Computed values

cubic Y2O3 (Ia-3), Al on Y's site next to interstitial H, charge +2, spin 1/2, on the Y site with 6 O at a mean 2.28 Å, about C1 symmetry, nucleus: Y with 6 O at 2.23 to 2.37 Å, 2.25 Å from the atom with the most spin by r²SCAN on HSE06 geometries (remark: the isotropic part lacks core polarization) -> ⁸⁹Y isotropic hyperfine coupling constant 8.61 MHz, ⁸⁹Y dipolar hyperfine coupling constant T (A∥ = A_iso + 2T) 0.19 MHz
orthorhombic Hf0.5Zr0.5O2(100) on amorphous Al2O3, added O atom (bonded to 3 Al at 1.76 to 1.86 Å; 3.4 Å into the amorphous Al2O3 from the interface) at interstitial O (charge -2; 3.4 Å into the amorphous Al2O3 from the interface) in a stack by r²SCAN ΔSCF on HSE06 geometries (remark: atoms' shifts narrowly missed their lab check; one small model of the interface; the alloy is an ordered stand-in; includes a wider rearrangement of the stack; a lower structure may be missing; includes this model's interface dipole) -> O 1s core-level binding energy shift, referenced to the mean line inside orthorhombic Hf0.5Zr0.5O2 without the defect -0.32 eV
amorphous InGaZnO4 (cooled at 270 K/ps), O atom (bonded to 1 Ga and 2 Zn; to 1 Ga and 3 Zn without the defect; 2.84 Å from the defect) at interstitial H (charge +1; as a hydroxyl; nearest metals Zn at 2.3 Å, Zn at 2.6 Å, In at 2.7 Å, Ga at 2.7 Å and Zn at 2.7 Å) by r2SCAN (remark: such values missed their lab check; a learned potential made the glass) -> ¹⁷O quadrupolar coupling constant C_Q -4.37 MHz, ηQ 0.46
bare (110) face of GaAs, Cl atom (in Cl3Ti; bonded to Ti; one of 3 alike) of the adsorbed product of the step TiCl4 → TiCl3* + Cl*, adsorption density 0.74 nm⁻² by PBEsol ΔSCF on r²SCAN+rVV10 geometries (remark: not checked against measurements; the product may have lower forms; less sure, as electrons probably drifted into a level that the hole pulls down) -> Cl 2p3/2 BE shift (reference: Cl attached to Ti in TiCl4 vapor) -1.74 eV
Ag diffusion along the coincidence interface of Cu(111) with bcc Ta(110), near-coincidence match 14:10, rotated through 10.2°, Ta layer strained in plane by 3.1% and -2.7% by PBEsol (remark: the same calculation in r2SCAN missed its lab check; an idealized interface) -> vacancy-mediated migration barrier of substitutional Ag on Cu sites along [-101], as an Ag–vacancy pair 1.07 eV, vacancy-mediated migration barrier of substitutional Ag on Cu sites along [1-21], as an Ag–vacancy pair 1.07 eV
reaction Ru(C2H5)Cp(CO)* → Ru(C2H5)(CO)* + (Cp)* on Ru(10-15) by harmonic transition-state theory on optB88-vdW//rev-vdW-DF2 (remark: the same calculation in rev-vdW-DF2 missed its lab check on barriers; an adsorbate's ring lies on the surface, and has nearly left its metal; the barrier may be too low, as DFT didn't follow the whole path; the barrier may be far too high, as the path may not begin at the reactant's lowest pose) -> log10 of the forward rate constant in s⁻¹ at 200 °C 8.4, log10 of the forward rate constant in s⁻¹ at 300 °C 9.2, log10 of the forward rate constant in s⁻¹ at 400 °C 9.7
gaseous RhHCl2, name: dichlorohydridorhodium by G0W0@ωB97X-D3(BJ)//ωB97X-D3(BJ) (remark: not checked against measurements; a ground state's spin is unsure) -> IE of occupied level 7, numbered from the top with degenerate levels merged 12.3 eV, IE of occupied level 8, numbered from the top with degenerate levels merged 12.3 eV, IE of occupied level 9, numbered from the top with degenerate levels merged 12.5 eV, IE of occupied level 10, numbered from the top with degenerate levels merged 12.5 eV, IE of occupied level 11, numbered from the top with degenerate levels merged 12.9 eV, IE of occupied level 12, numbered from the top with degenerate levels merged 14.0 eV
Al–N bond cleavage in Al(OH)F(H2O)-NHAl(OH)2(H2O) (a cluster model of AlN) by HF2⁻ in aqueous solution, microsolvated by 3 extra waters, 1 mol/L etchant, metal binds the entering ligand first by ωB97M-V/C-PCM//B3LYP-D4 (remark: this method missed its lab check; the change with temperature is unreliable; rough, as its top isn't a saddle; the metal has fewer neighbors than in many solids, so may react far more easily than its film; the metal may hold too few waters; ωB97M-V's barriers on metals are below measured ones; forms with a further bridge, which can be much lower, were left out) -> per-bond log10 TST rate (rate in s⁻¹) for 1 M etchant at T = 80 °C 5.7
tetragonal Ta2Si (I4/mcm), free-standing (100) nanofilm (thickness 1.03 nm), 10 atomic layers, Si-terminated on both sides, T = 300 K, transport along [001] by RPBE on rescaled r²SCAN geometries (remark: not checked against measurements) -> Sharvin conductance per unit width 7.17 G₀/nm, specific ballistic conductance Gb/A 0.535 ×10¹⁵ S/m², area-normalized ballistic conductance relative to bulk 1.08, (σ/τ)/(σ/τ)_bulk at equal constant τ 1.21
cubic In3AlAs4 (P-43m), substitutional niobium impurity at the indium site (Nb_{In}), atomically ordered alloy by HSE06 (remark: spin-orbit coupling matters here, and is left out; less sure for a partly filled d or f shell; a charge may not be stable) -> trap level Et − Ev (2+/+) 0.03 eV, trap depth Ec − Et (2+/+) 1.01 eV
hexagonal WSe2 (P63/mmc), polytype 2H, shear plane (10-10), shear direction [-12-10], other σij = 0 by r²SCAN+rVV10 -> relative volume change at 1.4% shear strain 0.0 %, relative volume change at 3.5% shear strain 0.1 %, relative volume change at 7% shear strain 0.3 %, relative volume change at 10.5% shear strain 0.6 %, relative volume change at 14% shear strain 0.9 %, relative volume change at 17.5% shear strain 1.3 %
cubic Mo (Im-3m), randomly distributed substitutional Cr on Mo sites, 6.0 per 100 host sites, ferromagnetic initial configuration, static lattice, directionally averaged by PBEsol + Kubo-Greenwood (remark: the extrapolation to zero broadening is over 20% unsure) -> residual electrical resistivity of the up-spin subband alone (initial moments taken as spin up) 2.1 μΩ cm, ρ0↓ (↓ = spin antiparallel to the starting moments) 2.1 μΩ cm
bare Cu(100), ordered monolayer of the alkyne C8H6 (R-C≡CH → RCC* + ½ H2, R = phenyl) by optB88-vdW on rev-vdW-DF2 geometries (remark: not checked against measurements; a small difference, which magnifies errors) -> reaction energy per additional molecule as coverage goes from 3.94 to 4.51 nm⁻² (negative if favourable) -1.4 eV, reaction energy per additional molecule as coverage goes from 4.51 to 5.26 nm⁻² (negative if favourable) -0.3 eV
Co/Si-terminated CoSi2(110) with one Co atom 1.9 Å below the surface replaced by Nb, Nb moves off-site on relaxation by r²SCAN+rVV10 on rescaled rev-vdW-DF2 geometries (remark: the same calculation in rev-vdW-DF2 missed its lab check on pure metals) -> Nb_Co defect formation energy (μ_Nb from solid Nb, μ_Co from ferromagnetic bulk Co) 1.33 eV
MgF2(110), reaction Mg(OiPr)* + F* + iPrOH(g) → Mg(OiPr)2* + HF(g) at a top Mg atom (originally bonded to 5 F), 1.58 nm² cell by ωB97M-V//r²SCAN+rVV10 (remark: not checked against measurements; a state may be metastable) -> ΔE_uptake of the ligand 1.16 eV
the reaction Mo(CH3NCH2)* → Mo* + CH3NCH2* on Si-terminated Mo3Si(110) precovered with 17.7 Si per nm², 1.35 nm² cell by optB88-vdW//rev-vdW-DF2 (remark: the same calculation in rev-vdW-DF2 missed its lab check on clean surfaces' barriers; the surface itself rearranges; an adsorbed state may be short-lived; the barrier may be too high, as the path starts above the reactants' lowest state; the search may have missed a lower arrangement of the layer; only an estimate, as no saddle converged) -> reverse activation barrier from the separately adsorbed products 1.48 eV
H(ads) on IrAl(110) with Al/Ir termination and 9.8 F(ads) per nm² already present, supercell area of 1.02 nm² by rev-vdW-DF2 (remark: the surface itself rearranges; the layer has a lower arrangement that the search missed; the search may have missed a lower arrangement of the layer; may include a further rebuilding of the surface) -> total net Bader charge summed over the adsorbate atoms -0.10 e, ΔWF on adsorption -0.10 eV, highest-frequency harmonic mode of the adsorbate 2032 1/cm
amorphous oxide with a metal composition of In:Ga:Zn = 3:2:1, Ga atom (bonded to 4 O; 3.86 Å from the defect) at an O vacancy holding one H (charge -1; as H on metal; the missing O was bonded to 1 In, 1 Ga and 1 Zn; nearest metals Zn at 1.9 Å, Ga at 1.9 Å, In at 2.2 Å, Ga at 3.2 Å and In at 3.7 Å) by r2SCAN (remark: such values missed their lab check; a learned potential made the glass; metals trap two of the electrons, and in HSE06 such forms are almost never as stable as charge +1; the sign means little, as η is near 1) -> ⁷¹Ga C_Q -12.2 MHz, ηQ 0.92
Ni(CH2CHCH2)2 + HI → Ni(CH2CHCH2)I + CH3CHCH2 (gas-phase protonolysis) by transition-state theory with Eckart tunneling on CCSD(T)//ωB97X-D3(BJ) (remark: the same calculation in ωB97M-V missed its lab check on rates; a large T1 diagnostic; its basis overbinds saddles with such heavy atoms, so the barrier is probably too low) -> log₁₀[k∞(100 °C)/(cm³ molec⁻¹ s⁻¹)] -13.0, log₁₀[k∞(200 °C)/(cm³ molec⁻¹ s⁻¹)] -13.0, log₁₀[k∞(300 °C)/(cm³ molec⁻¹ s⁻¹)] -13.0, log₁₀[k∞(400 °C)/(cm³ molec⁻¹ s⁻¹)] -12.9
product complex of the gas-phase protolysis Sc(Me-amd)3 + HCl → Sc(Me-amd)2Cl + HMe-amd, singlet; HMe-amd: N,N'-dimethylacetamidine, Me-amd: N,N'-dimethylacetamidinate by PBE0-D3(BJ)//ωB97X-D3(BJ) (remark: not checked against measurements) -> relative enthalpy ΔH at 298 K (isolated reactants taken as zero) -151.8 kJ/mol
F loss from TaF5* to give TaF4* and F* on the Si-terminated (10-12) facet of TaSi2 already carrying 6.5 I adatoms per nm², supercell area of 1.53 nm² by harmonic transition-state theory on RPBE//rev-vdW-DF2 (remark: the search may have missed a lower arrangement of the layer; may be too fast, as any rise to the separated fragments isn't counted) -> base-10 logarithm of the reaction probability per incident gas molecule at 300 °C, if not blocked by the layer -23.0
interstitial Zn in amorphous W4N, largest interstitial voids as initial sites, relaxed, arithmetic mean over sites by RPBE on r²SCAN geometries (remark: the same calculation in r2SCAN missed its lab check; a learned potential made the glass; single hops understate the barrier to diffusion) -> lowest single-hop migration barrier 1.85 eV, E_sol at the saddle point of the easiest hop, referenced to bulk Zn 2.81 eV
hydrogen-passivated Si(100)-2×1 surface with one H bonded to each dimer Si atom, reaction Si-H* + Al(OMe)3 → Si-Al(OMe)2* + MeOH (ligand exchange on a hydrogen-ended surface), cell area 1.18 nm² by HSE06-D3(BJ)//r²SCAN+rVV10 with a ωB97M-V cluster correction (remark: not checked against measurements) -> adsorption energy prior to reaction (negative values indicate binding) -0.63 eV, net energy change from isolated reactants to isolated products 0.62 eV, net energy change for adsorption plus surface reaction, starting from separated reactants and excluding product desorption -0.58 eV, ΔE_des (gaseous product) 1.19 eV
the aqueous cleavage of the Si-Si bond of Si(OH)3-SiH2PH2 (a cluster model of phosphorus-doped silicon) by HF, 3 further explicit waters, etchant at 1 mol/L, associative path by LC-ωPBE-D3(BJ)/SMD//B3LYP-D4 (remark: this method missed its lab check) -> ΔGRC relative to isolated reactants (T = 25 °C) 21.5 kJ/mol, Gibbs free energy of the first transition state (Si-F bond formation) relative to the separated reactants at 25 °C 57.3 kJ/mol, relative Gibbs energy of intermediate 1 (adduct, 25 °C, separated reactants = 0) 41.1 kJ/mol, ΔG(TS2, Si–Si cleavage) vs. separated reactants at 25 °C 90.2 kJ/mol, G(INT2) − G(separated reactants) at 25 °C (bond broken, new group on the center) 72.6 kJ/mol, ΔG(separated reactants → H-transfer TS3) at 25 °C 69.3 kJ/mol
V_O + 2H defect close to the interface of SiO2 on the polar faces of GaN, interface 1, GaN (0001) (Ga face)/amorphous SiO2, d = 2.5 Å into the SiO2 by HSE06 (remark: one site in one model) -> net spin moment of the cell at charge 0 0.00 μB
amorphous gallium zinc oxide with an atomic Ga:Zn ratio of 1:2, Zn atom (bonded to 3 O and 1 H; to 4 O without the defect; 1.73 Å from the defect) at an O vacancy with one H 2.1 Å away (charge +1; as H on metal; the missing O was bonded to 3 Ga; the metals nearest to the vacant site are Ga at 1.9 Å, Ga at 2.2 Å, Ga at 2.4 Å, Zn at 2.6 Å and Zn at 2.7 Å) by HSE06 on r²SCAN geometries (remark: such values missed their lab check; a learned potential made the glass) -> ⁶⁷Zn quadrupolar coupling constant C_Q 20.4 MHz
H at an interstitial site in amorphous In-Ti oxide (In:Ti = 5:1 at. ratio), 155-atom model no. 6, EF = E_CBM, chemical potential from ½H2 by HISS (remark: a learned potential made the glass; not checked against measurements) -> E_form (q = +1, most stable site) -0.93 eV, energy of formation at the most favourable site (charge -1, only the hydride included at -1) 0.33 eV
C_1 on Ir(100) by PBEsol (remark: not checked against measurements) -> ΔE_ads from the free atom (negative = exothermic) -8.580 eV
the gas-phase dissociative ionization e⁻ + InMe(NHtBu) → InMe⁺ + NHtBu + 2 e⁻ by CCSD(T)//ωB97X-D3(BJ) (remark: not checked against measurements) -> thermochemical threshold at 0 K 8.82 eV
a shorted capacitor of polar (Pca21) Hf0.5Zr0.5O2 (001) between O-ended IrO2(100) electrodes, 8 cation planes thick, ordered alloy, rutile IrO2 strained to fit the film, abrupt single-domain model, polarization counted from cubic fluorite, with 1/2 O added and 1/2 H added for each outermost cation at its top interface, polarized toward the top interface, planes counted from the interface that the polarization points away from by r²SCAN+rVV10 (remark: not checked against measurements) -> out-of-plane polar cation–anion displacement δz in cation plane 8 0.39 Å
amorphous GeO2 network, reaction Ge-O + HCl → Ge-Cl + H-O of one molecule with one Ge-O bond, single site chosen for a low-energy product: bond length 1.74 Å, Ge under attack with 4 O neighbors, departing O with 2 Ge neighbors and a bond angle of 136° by transition-state theory on r²SCAN+rVV10 (remark: not checked against measurements; a learned potential made the glass; the attacked bond doesn't fully break; no tunnelling or back reaction) -> lg A at 900 °C (prefactor A in s⁻¹, incl. ZPVE contribution) 12.1
amorphous oxide with a metal composition of In:Ga:Zn = 3:1:1, In atom (bonded to 7 O; to 6 O without the defect; 3.09 Å from the defect) at interstitial H (charge -1; as a hydroxyl; nearest metals Zn at 2.6 Å, In at 2.9 Å, In at 2.9 Å, Ga at 3.0 Å and In at 3.1 Å) by r2SCAN (remark: not checked against measurements; a learned potential made the glass; it may ionize in a larger cell; metals trap two of the electrons, and in HSE06 such forms are almost never as stable as charge +1; without the cell's charged background, about 0.2 eV higher per unit of positive charge; with the core hole its sign may differ) -> initial-state In 1s binding energy relative to the average for indium in the defect-free film 0.17 eV, initial-state ΔBE(In 1s) vs. the same atom without the defect 0.20 eV